MoSi₂, [3-31]-oriented step edge on the (110) face, C11b structure, unreconstructed, one layer high, from the vicinal (3 2 -3) surface with terraces 5.6 Å wide, for the Mo atom with 9 neighbours within 3.13 Å by PBEsol => outward displacement from the bulk site (normal to the vicinal surface) -0.03 Å, mean change in its bond lengths from the bulk -0.5 %, centre of its occupied d states (relative to the Fermi level) -2.60 eV
CoSi2, open step along [11-2] on the (111) surface, fluorite structure, unreconstructed, terrace ending in a whole Si-Co-Si layer, one layer high, from the vicinal (132) surface with terraces 7.5 Å wide, third lowest-energy edge termination in PBEsol at midway chemical potentials, whose least coordinated atom is Co with 4 neighbours, with 1 fewer Si atom per period than the crystal and its terraces would have, mean over the Si atoms with 6 neighbours within 2.76 Å by PBEsol => outward displacement from the bulk site (normal to the vicinal surface) -0.17 Å, mean change in its bond lengths from the bulk -2.9 %
TiN [Fm-3m], B step (close-packed, with a triangular microfacet) on the N-ended (111) surface, unreconstructed, one layer high, from the vicinal (553) surface with terraces 11.2 Å wide, lowest-energy edge termination in PBEsol at midway chemical potentials, whose least coordinated atom is N with 3 neighbours, with 0.67 fewer N atoms per period than the crystal and its terraces would have, mean over the N atoms with 3 neighbours within 2.53 Å by PBEsol => outward displacement from the bulk site (normal to the vicinal surface) -0.16 Å, mean change in its bond lengths from the bulk -9.3 %
Cu [No. 225], kink in a ledge lying along [1-10] on the (110) surface plane, kinked (15 17 -3) surface without reconstruction, kink separation 7.6 Å, terraces of width 9.5 Å, 8-coordinate copper atom counting bonds up to 3.03 Å by PBEsol => outward displacement from the bulk site (normal to the vicinal surface) -0.04 Å, mean change in its bond lengths from the bulk -1.0 %, centre of its occupied d states (relative to the Fermi level) -2.48 eV